First-principles data

Compound & System & Functional & Remark & Result \\
\hline
initially bare CoSi2(111), ending in a Si-Co-Si trilayer, after adsorbing 16.4 S per nm² & 1.10 nm² cell & r²SCAN+rVV10 & a rebuilt layer, which a real surface needn't reach & Q_Bader (mean, before modification) of surface Co that ends up bonded to 1 added S -1.02 e; ⟨q_Bader⟩ after modification, surface Co coordinated by 1 added S -0.67 e; avg. Co-Si back bond length, surface before modification, intact bonds, surface Co with 1 added S 2.291 Å; final mean length of surviving Co–Si back bonds at surface Co coordinated by 1 added S 2.299 Å \\
initially bare Ag(111), after adsorbing 10.4 H per nm² & 0.86 nm² cell & r²SCAN+rVV10 & - & Q_Bader (mean, before modification) of surface Ag that ends up bonded to 2 added H -0.02 e; ⟨q_Bader⟩ after modification, surface Ag coordinated by 2 added H 0.16 e; mean Ag–Ag back-bond length before modification, for back bonds that stay intact, surface Ag bonded to 2 of the added H 2.881 Å; mean bond distance from surface Ag carrying 2 added H to its back-bonded Ag neighbours, intact bonds, after modification 2.891 Å \\
hydroxylated α-Al2O3(1-102), with 4.1 terminal OH and 4.1 bridging OH per nm², after replacing 8.2 OH per nm² by Cl & 1.22 nm² cell & r²SCAN+rVV10 & a rebuilt layer, which a real surface needn't reach; the starting surface has a lower form & mean net Bader charge before modification, lifted surface Al atoms bonded to 2 added Cl atoms 2.58 e; Bader charge after modification (mean), lifted surface Al bonded to 2 added Cl 2.53 e \\
α-quartz SiO₂(0001) with 9.7 F per nm², after adsorption of 0.7 HF per nm² & 1.44 nm² cell & r²SCAN+rVV10 & a rebuilt layer, which a real surface needn't reach & mean net Bader charge before modification, lifted surface O atoms bonded to 1 added H atoms -1.68 e; Bader charge after modification (mean), lifted surface O bonded to 1 added H -1.45 e; average length of the intact O–Si back bonds before surface modification (lifted surface O bonded to 1 added H) 1.611 Å; average length of the intact O–Si back bonds after surface modification (lifted surface O bonded to 1 added H) 1.600 Å \\
initially bare Si(111), with adatoms and rest atoms (2×2), after adsorbing 0.7 HCl per nm² & 1.53 nm² cell & r²SCAN+rVV10 & a rebuilt layer, which a real surface needn't reach & Q_Bader (mean, before modification) of surface Si that ends up bonded to 1 added Cl -0.13 e; ⟨q_Bader⟩ after modification, surface Si coordinated by 1 added Cl 0.61 e; mean Si–Si back-bond length before modification, for back bonds that stay intact, surface Si bonded to 1 of the added Cl 2.398 Å; mean bond distance from surface Si carrying 1 added Cl to its back-bonded Si neighbours, intact bonds, after modification 2.372 Å \\